| Compound | Space group | Case | Theory | Theoretical band gap [eV] |
|---|---|---|---|---|
| RhAl8 | I4/mmm | (001) surface, 7.9 Å film | DFT-PBEsol | 0.00 |
| ZrRh2 | - | film, in (100) orientation,, about 11 Å thick, with As for the outermost Rh | DFT-PBEsol | 0.00 |